Simulation summary

According to PET-OMAD-S (machine-learned potential), Na2AgBiS4 (space group P4/n, no. 85) (ordering with P-4 symmetry, 33% of pairs unlike) has a formation energy from the elements of -0.45 eV per atom.

According to r2SCAN, RhPdIn2 (space group Fm-3m, no. 225) has a formation energy from the elements of -0.52 eV per atom.

At the PBEsol level, B2 VRu (space group Pm-3m, no. 221) shows a formation energy from the elements of -0.22 eV per atom.

According to PET-OMat-S (machine-learned potential), Cu3Sn2Sb (space group P4/mmm) has a formation energy from the elements of 0.23 eV per atom.

According to LDA, PtAuBi2 (space group P-3m1) has a formation energy from the elements of -0.08 eV per atom.

According to PET-MAD-S 1.6+D3(BJ) (machine-learned potential), YScGaN3 (space group Imm2) has a formation energy from the elements of -1.44 eV per atom.

According to HSE06, Mo2Sb3 (space group R-3c, no. 167) has a formation energy from the elements of 0.22 eV per atom.

According to HSE06, Zr3Si5C6Ge2 (space group P3m1, no. 156) (remark: doubtful: it includes the strain energy of another functional's geometry) has a formation energy from the elements of 0.01 eV per atom.

At the rVV10 level, CI3F3Si (space group C2/m, no. 12) shows a formation energy from the elements of -1.16 eV per atom.

According to MACE-MPA-0 (machine-learned potential), Ti3Se (space group Cmcm) has a formation energy from the elements of -0.62 eV per atom.

According to PET-OMat-S (machine-learned potential), Zn4BiAs2 (space group P1, no. 1) has a formation energy from the elements of 0.04 eV per atom.

At the MACE-MPA-0 (machine-learned potential) level, ZrTi5C4 (space group P3m1, no. 156) shows a formation energy from the elements of -0.71 eV per atom.

According to vdW-DF-cx, Ti2MoRh (space group Pm-3m, no. 221) (remark: doubtful: it includes the strain energy of another functional's geometry) has a formation energy from the elements of -0.54 eV per atom.

According to SCAN, KInCl3 (space group R-3, no. 148) has a formation energy from the elements of -1.67 eV per atom.

At the BEEF-vdW level, TiPt7 (space group I4/mmm, no. 139) shows a formation energy from the elements of -0.45 eV per atom.

According to AM05, AgSO4 (space group I-4) has a formation energy from the elements of -0.82 eV per atom.